We ran transition-state theory on r2SCAN+rVV10 on the reaction La-O + NH3 → La-NH2 + H-O of one molecule with one La-O bond in amorphous La2Si2O7 (at one 2.68 Å bond picked as typical, with the attacked La bonded to 7 O, and the leaving O to 1 Si and 3 La at angles of 88°, 102° and 105° to the bond) (remark: not checked against measurements; a learned potential made the glass; other bonds change too; may be several orders of magnitude too high; the search is unsure in glasses with a metal; rough, as the saddle's unstable mode wasn't resolved; includes a lasting rearrangement of the glass; a higher saddle may lie on the way; no tunnelling or back reaction) and found that its log10 of the rate per bond in s⁻¹ (in equilibrium with the gas at 1 bar, 25 °C) is -25.6.
When the reaction Na-O + NH3 → Na-NH2 + H-O of one molecule with one Na-O bond in amorphous-phase Na2Si2O5 (at one 2.2 Å bond picked for a low transition state and for a low product, with the attacked Na bonded to 3 O, and the leaving O to 1 Si and 2 Na at angles of 87° and 145° to the bond) is calculated with transition-state theory on r2SCAN+rVV10 (remark: not checked against measurements; a learned potential made the glass; other bonds change too; the search is unsure in glasses with a metal; includes a lasting rearrangement of the glass; no tunnelling or back reaction), the log10 of the rate per bond in s⁻¹ (in equilibrium with the gas at 1 bar, 400 °C) is 3.2 and the log10 of the rate per bond in s⁻¹ (in equilibrium with the gas at 1 bar, 900 °C) is 4.6.